First-principles data

LaIr2Al2 (space group P4/nmm) by PET-OMat-S (machine-learned potential) -> VRH shear modulus G 34.84 GPa, polycrystalline Young's modulus (Hill) 95.73 GPa, single-crystal elastic constant C11 179.8 GPa, single-crystal elastic constant C12 92.84 GPa, single-crystal elastic constant C13 103.0 GPa, single-crystal elastic constant C33 181.2 GPa
Cu3La4O4S4 (space group Fmm2), neutral V_Cu defect (site 2 of 2), 30-atom cell, from the pure elements by PBEsol (remark: doubtful: it relaxed to a cell whose proportions differ from the given one's by over 8%) -> defect formation energy 1.09 eV
AsBr6Fr2Na (space group Fm-3m) by PET-MAD-S 1.6+D3(BJ) (machine-learned potential) -> mean atomic volume 33.2 Å3/atom
AsCu3S4 (space group P-43m), vanadium substituting for arsenic, 1 in 4 by PET-OMAD-S (machine-learned potential) -> energy of substitution -2.33 eV